First-principles data

- NaMgPO₄ in #29: r²SCAN+rVV10 theoretical density 2.53 g/cm3, energy above the lowest-energy combination of other phases 89 meV atom⁻¹, E_coh 5.21 eV per atom